Simulation summary

hexagonal SnPtMg2 (P63/mmc, No. 194) | r²SCAN+D3(BJ)-ATM | volume 19.2 Å3/atom
monoclinic VHfI6 (C2/m, No. 12), +0.75% biaxial strain parallel to (0001) | HSE06+D3(BJ) | maximum site-projected spin moment 2.580 μB
tetragonal WTaGeSi3 (P4mm, No. 99) | PET-OMAD-S (machine-learned potential) | elastic modulus C44 153.3 GPa | ν (Hill average) 0.206 | polycrystalline P-wave velocity 6.050 km s⁻¹ | isotropic aggregate VS 3.679 km s⁻¹ | Debye temperature from elastic constants 499.1 K
monoclinic Ta2MgO6 (C2/m, No. 12) | GGA-PBEsol (remark: doubtful) | effective mass of electrons 1.49 mₑ
monoclinic ordered CuAlTe1.5S0.5 (C2, No. 5) | GGA-PBEsol | minimum optical phonon frequency ω_min at the Γ point (imaginary modes negative) 60.87 cm⁻¹
tetragonal TiAg2BeSe4 (I-42m, No. 121), with the lattice vectors of BeAg2TiS4 | r²SCAN+D3(BJ) | calculated Eg (direct) 1.136 eV
hexagonal AlZr3 (P63/mmc, No. 194) | HSE | calculated Eg 0.00 eV [measured: AlZr3 (Pm-3m): band gap = 0 eV (a metal, no gap)]
tetragonal Al2CuAgTe4 (I-42m, No. 121) | mTASK (remark: doubtful) | effective mass of electrons 0.20 mₑ
tetragonal NbTi3CN3 (P4mm, No. 99) | GGA-PBEsol | elastic modulus C33 650.4 GPa | elastic modulus C44 161.8 GPa | ν (Hill average) 0.229 | polycrystalline P-wave velocity 9.591 km s⁻¹ | isotropic aggregate VS 5.689 km s⁻¹ | Debye temperature from elastic constants 877.3 K
tetragonal AlGa2N3 (I-4m2, No. 119), at 10 GPa | GGA-PBEsol (remark: without LO-TO splitting) | maximum zone-center phonon frequency (no LO-TO splitting) 774 cm⁻¹
NbMo2AlC2 (P63/mmc) | r²SCAN | electron-phonon resistivity at 300 K 45.7 μΩ cm
BaRh2Zn3 (P6/mmm) | r²SCAN | volume 18.9 Å3/atom
rhombohedral PtSnTiS6 (R3, No. 146), at 2 GPa | PBEsol+DMFT | largest long-lived d-shell local moment in the paramagnetic state 0.000 μB | max. instantaneous d moment 1.400 μB
orthorhombic ordered CdS0.4Se0.6 (Imm2, No. 44) | MS1 | calculated Eg (direct) 1.129 eV
rhombohedral InGeTe2 (R-3m, No. 166), uniaxially strained by -1% along [1-100] | r²SCAN | minimum optical phonon frequency ω_min at the Γ point (imaginary modes negative) 35.98 cm⁻¹
orthorhombic CdSiPBi (I212121, No. 24), uniaxially strained by +2.4% along [010] | HSE | calculated Eg 0.25 eV